First-principles data

| Compound | Theory | Remark | Result |
|---|---|---|---|
| single Mo adatom on Cu(100) with 0.25 ML Co substituted into the top layer | RPBE | not checked against measurements; functionals disagree on its spin; the added element's arrangement is assumed | surface migration energy by the hopping mechanism, easiest direction 1.066 eV; Ea for exchange with a surface atom 0.446 eV |
| Au/W(110) (single adatom) | RPBE | the same calculation in r2SCAN+rVV10 missed its lab check on barriers | surface migration energy by the hopping mechanism, easiest direction 0.188 eV |
| W/Ru(10-10) (single adatom) | DFT-PBEsol | the same calculation in r2SCAN+rVV10 missed its lab check on barriers | surface migration energy by the hopping mechanism, easiest direction 0.452 eV; hopping barrier in the direction with the second-lowest diffusion barrier 1.397 eV; Ea for exchange with a surface atom 1.703 eV |
| a single Cu adatom on Ta(110) with Pb in a quarter of its top layer | DFT-PBEsol | not checked against measurements; the added element's arrangement is assumed | surface migration energy by the hopping mechanism, easiest direction 0.873 eV; Ea for exchange with a surface atom 0.845 eV |
| a single Mo adatom on Mo(110) with Sn in a quarter of its top layer | DFT-PBEsol | not checked against measurements; the added element's arrangement is assumed | surface migration energy by the hopping mechanism, easiest direction 1.644 eV; Ea for exchange with a surface atom 2.106 eV |
| a single Ru adatom on Ir(100) | r²SCAN+rVV10 | this method missed its lab check on barriers | surface migration energy by the hopping mechanism, easiest direction 1.161 eV; Ea for exchange with a surface atom 0.951 eV |
| isolated Rh adatom on Rh(111) with in-surface Sb at a concentration of 1/4 ML | r²SCAN+rVV10 | not checked against measurements; the slab's magnetism may be an artefact; the added element's arrangement is assumed | surface migration energy by the hopping mechanism, easiest direction 0.149 eV |